Formula & Space group & Functional & Remark & Result \\
\hline
Cl4F2Rb2W & C2/m, monoclinic & r²SCAN+U+rVV10 & - & zz component of the Cl electric-field-gradient tensor in its principal axis system 12.7 ×10²¹ V/m²; EFG asymmetry parameter η at the Cl site 0.09; unsigned quadrupole coupling constant (QCC) of Cl 25.0 MHz; maximum chlorine nuclear quadrupole resonance (NQR) frequency 12.5 MHz; zz component of the F electric-field-gradient tensor in its principal axis system 7.53 ×10²¹ V/m²; EFG asymmetry parameter η at the F site 0.75 \\
Ca2Ga9Pd3 & C2/c, monoclinic & DFT-r2SCAN & - & average Bader charge of Ca 1.32 e; average Bader charge of Pd -0.95 e; average Bader charge of Ga 0.02 e \\
In2SnGeBr6 & P4mm & r²SCAN+rVV10 & - & 5s-projected electron count per In site in the occupied bands 2.0; mean energy of the filled indium 5s states measured from the valence band edge -4.16 eV; 5p-projected electron count per In site in the occupied bands 0.7; 5s-projected electron count per Sn site in the occupied bands 1.9; mean energy of the filled tin 5s states measured from the valence band edge -6.28 eV; 5p-projected electron count per Sn site in the occupied bands 1.6 \\
Rb2CaCu2Cl6 & C2/m & r²SCAN+rVV10 & - & conduction-band density-of-states effective mass 0.51 m0; conduction band effective density of states Nc at 300 K 9.1e+18 cm^-3; energy distance from the lowest conduction band to the next 0.88 eV; mh 4.5 m0; hole density-of-states effective mass 5.6 m0; Nv at 300 K 3.3e+20 cm^-3 \\
AuGeMg2Sr & I4mm, tetragonal & DFT-r2SCAN & - & lightness (L*) 79; a* -4; CIELAB b* (+ yellow, − blue) -3; CIE 1976 a,b chroma 5 \\
Ag3Ga2Sn2 & P-1, triclinic & DFT-r2SCAN & - & width of the energy range where the principal components of Re ε differ in sign 0.00 eV; mean imaginary part of the interband dielectric function from 800 to 2500 nm 57 \\
NaO4Rb & P-1, triclinic & DFT-r2SCAN & - & hole eff. mass (12° from [10−1]) 6.9 m0; hole eff. mass (11° from [111]) 24 m0 \\
C10H4Br2N4S4 & P21/c & r²SCAN+rVV10 & - & E_form 0.22 eV per atom \\
CsK2TeCl & Cmcm & DFT-HSE06 & - & computed bandgap energy 2.64 eV \\
Cl7ITi3 & Cm, monoclinic & r²SCAN+U+rVV10 & - & electron effective mass along [010] 2.7 m0; effective electron mass in the a direction 7.0 m0 \\
Ag2Al5 & R-3m, rhombohedral & DFT-r2SCAN & metallic, and in good metals electrons carry most of the heat & electron thermal conductivity ke at 300 K (WF law) 100 W/m·K; B/G 2.89; P-wave velocity VP 5.30 km s⁻¹; transverse wave speed cT 2.58 km s⁻¹; average sound speed v_avg 2.90 km s⁻¹; Debye temperature 340 K; minimal lattice thermal conductivity (k_min) 0.91 W/m·K \\
C8H24Ge4MnN2S10 & I-4, tetragonal & r²SCAN+rVV10 shifted to the HSE06 gap & - & ordinary index no at 589 nm (E ⊥ c) 2.05; refractive index along the c axis at 589 nm 2.03 \\
CoIr & R-3m, rhombohedral & DFT-r2SCAN & - & DOS(EF) (with SOC) 1.11 per eV per atom; binding energy per atom relative to free atoms (SOC included) 5.47 eV per atom \\
cesium zinc orthophosphate & Pna2_1, orthorhombic & DFT-r2SCAN & - & electron band mass 0.47 m0 \\
Bi2Na3SbTe6 & C2/m, monoclinic & r²SCAN+rVV10 & - & average Bader charge of Na 0.84 e; average Bader charge of Bi 0.88 e; average Bader charge of Sb 0.74 e; average Bader charge of Te -0.84 e \\
Ag2EuF2SrTe2 & P4mm, tetragonal & DFT-r2SCAN & - & electron band mass 0.26 m0 \\